{"compound": "BaPt4In", "space_group": "F-43m", "system": "neutral In-on-Pt antisite, 24-atom cell", "method": "hybrid DFT (HSE06)", "mean density of states in a window of roughly ±0.4 eV centred on E_F [states/eV per atom]": 0.255}
{"compound": "AlB2-type CrB2", "space_group": "P6/mmm", "system": "Rh substituting for Cr, 1 in 8", "method": "r²SCAN+rVV10", "mean density of states in a window of roughly ±0.4 eV centred on E_F [states/eV per atom]": 0.378, "degree of spin polarisation around E_F [%]": 42.23, "cell spin magnetic moment [μ_B]": 14.38, "max. atomic spin moment m_s [μ_B]": 2.151}
{"compound": "Sr2Cu4GeAs3", "space_group": "P-4m2", "method": "r²SCAN+SOC", "mean density of states in a window of roughly ±0.4 eV centred on E_F [states/eV per atom]": 0.304}
{"compound": "Mg2 S3 Se1 Zn2", "space_group": "P4/mmm", "method": "AM05", "mean density of states in a window of roughly ±0.4 eV centred on E_F [states/eV per atom]": 0.193, "shear modulus (VRH average) [GPa]": 51.43, "polycrystalline Young's modulus (Hill) [GPa]": 126.7, "C11 [GPa]": 153.1, "C12 [GPa]": 37.93, "C13 [GPa]": 41.53}
{"compound": "Sc2AsSe", "space_group": "P4/mmm", "system": "neutral Ar interstitial, 32-atom cell", "method": "r²SCAN+SOC", "mean density of states in a window of roughly ±0.4 eV centred on E_F [states/eV per atom]": 0.406}
{"compound": "Ca3 Ir1 Sn3", "space_group": "C2/m", "method": "hybrid DFT (HSE06)", "mean density of states in a window of roughly ±0.4 eV centred on E_F [states/eV per atom]": 0.336}
{"compound": "NiCu3Al", "space_group": "Cm", "method": "DFT (r2SCAN)", "mean density of states in a window of roughly ±0.4 eV centred on E_F [states/eV per atom]": 0.530, "degree of spin polarisation around E_F [%]": -27.65, "max. atomic spin moment m_s [μ_B]": 0.409}
{"compound": "phi-AgIn2", "space_group": "I4/mcm", "system": "Sr_In, 1 out of 16", "method": "DFT-PBEsol", "mean density of states in a window of roughly ±0.4 eV centred on E_F [states/eV per atom]": 0.374}
{"compound": "IrCoCuSi", "space_group": "F-43m", "system": "neutral Co vacancy, 32-atom cell", "method": "DFT-PBEsol", "mean density of states in a window of roughly ±0.4 eV centred on E_F [states/eV per atom]": 0.632, "degree of spin polarisation around E_F [%]": -9.51, "cell spin magnetic moment [μ_B]": 0.986, "max. atomic spin moment m_s [μ_B]": 0.747}
{"compound": "C5 Ta3 V2", "space_group": "C2/m", "system": "P_C (next to 3 Ta and 3 V), 1 out of 15", "method": "DFT-PBEsol", "mean density of states in a window of roughly ±0.4 eV centred on E_F [states/eV per atom]": 0.377}
{"compound": "B2 MnPd", "space_group": "Pm-3m", "system": "Zr substituting for Mn, 1 in 16", "method": "DFT (r2SCAN)", "mean density of states in a window of roughly ±0.4 eV centred on E_F [states/eV per atom]": 0.512, "degree of spin polarisation around E_F [%]": -0.12, "cell spin magnetic moment [μ_B]": 4.733, "max. atomic spin moment m_s [μ_B]": 4.337}
{"compound": "ScCu2Al3", "space_group": "P6/mmm", "method": "hybrid DFT (HSE06)", "mean density of states in a window of roughly ±0.4 eV centred on E_F [states/eV per atom]": 0.243}
{"compound": "Ba2 Mn1 O6 Sr1", "space_group": "Fm-3m", "method": "vdW-DF", "mean density of states in a window of roughly ±0.4 eV centred on E_F [states/eV per atom]": 0.687, "degree of spin polarisation around E_F [%]": 55.51, "max. atomic spin moment m_s [μ_B]": 1.324}
{"compound": "Ge1 Si3 Sn2", "space_group": "P3m1", "method": "DFT (r2SCAN)", "mean density of states in a window of roughly ±0.4 eV centred on E_F [states/eV per atom]": 0.159}
{"compound": "Co6 Ge2 Sc3 U1", "space_group": "P3m1", "method": "hybrid DFT (HSE06)", "mean density of states in a window of roughly ±0.4 eV centred on E_F [states/eV per atom]": 0.524}
{"compound": "Al1 C1 Ta1 Ti1", "space_group": "P-6m2", "system": "vanadium replacing Ti, 1 out of 8", "method": "HISS", "mean density of states in a window of roughly ±0.4 eV centred on E_F [states/eV per atom]": 0.252}
{"compound": "alpha-tungsten carbide", "system": "Si_C, 25% Si doping", "method": "TM", "mean density of states in a window of roughly ±0.4 eV centred on E_F [states/eV per atom]": 0.244}
{"compound": "La1 Ru4 Y1", "space_group": "F-43m", "method": "DFT (LDA)", "mean density of states in a window of roughly ±0.4 eV centred on E_F [states/eV per atom]": 1.429}
{"compound": "ordered Zr0.5Ti0.5N", "space_group": "P4mm", "system": "C_N (site 1 of 8), 12.5% C doping", "method": "DFT (LDA)", "mean density of states in a window of roughly ±0.4 eV centred on E_F [states/eV per atom]": 0.406}
{"compound": "CaLaRh2", "space_group": "P4/mmm", "system": "neutral Rh vacancy, 32-atom cell", "method": "r²SCAN+SOC", "mean density of states in a window of roughly ±0.4 eV centred on E_F [states/eV per atom]": 0.430}
{"compound": "1T'-tantalum ditelluride", "system": "La_Ta (site 2 of 2), 5.56% La doping", "method": "rVV10", "remark": "doubtful: the cells may differ in a second way, such as a distortion that only some of them made, so their differences needn't come from the stated change", "mean density of states in a window of roughly ±0.4 eV centred on E_F [states/eV per atom]": 0.460}
{"compound": "Al2 Co1 Ti1", "space_group": "P4/mmm", "system": "Va_Al×, 32-atom supercell", "method": "MVS", "mean density of states in a window of roughly ±0.4 eV centred on E_F [states/eV per atom]": 0.827}
{"compound": "rock-salt ThGe", "method": "DFT (r2SCAN)", "mean density of states in a window of roughly ±0.4 eV centred on E_F [states/eV per atom]": 0.315}
{"compound": "C7 Mo3 W4", "space_group": "P-6m2", "system": "Hf_W (site 2 of 2), 8.33% Hf doping", "method": "r²SCAN+SOC", "mean density of states in a window of roughly ±0.4 eV centred on E_F [states/eV per atom]": 0.228}
{"compound": "Mo1 N3 Ta2", "space_group": "Pmc2_1", "method": "DFT (r2SCAN)", "mean density of states in a window of roughly ±0.4 eV centred on E_F [states/eV per atom]": 0.408}
{"compound": "AsTe2", "space_group": "P21", "system": "neutral As vacancy (site 1 of 2), 36-atom cell", "method": "rVV10", "mean density of states in a window of roughly ±0.4 eV centred on E_F [states/eV per atom]": 0.463}
{"compound": "C3 Nb1 Ta5", "space_group": "P3m1", "system": "Mo_Ta (site 4 of 5), 1 out of 20", "method": "HISS", "mean density of states in a window of roughly ±0.4 eV centred on E_F [states/eV per atom]": 0.224}
{"compound": "Y2Pt4InGa3", "space_group": "P-4m2", "system": "neutral Pt vacancy (site 3 of 3), 30-atom cell", "method": "DFT (LDA)", "mean density of states in a window of roughly ±0.4 eV centred on E_F [states/eV per atom]": 0.512}
{"compound": "Mg2Ag5Cu", "space_group": "Pbam", "system": "neutral Mg vacancy, 32-atom cell", "method": "hybrid DFT (HSE06)", "mean density of states in a window of roughly ±0.4 eV centred on E_F [states/eV per atom]": 0.248}
{"compound": "S1 Sb1 Sc2", "space_group": "R3m", "system": "Va_S×, 28-atom supercell", "method": "hybrid DFT (HSE06)", "mean density of states in a window of roughly ±0.4 eV centred on E_F [states/eV per atom]": 0.471}
{"compound": "Mg2YPd5", "space_group": "I4/mmm", "system": "In substituting for Mg, 1 in 8", "method": "hybrid DFT (HSE06)", "mean density of states in a window of roughly ±0.4 eV centred on E_F [states/eV per atom]": 0.269}
{"compound": "ordered Mg0.25Zn0.75Rh", "space_group": "R-3m", "system": "Va_Zn× (site 2 of 2), 32-atom supercell", "method": "hybrid DFT (HSE06)", "mean density of states in a window of roughly ±0.4 eV centred on E_F [states/eV per atom]": 0.436}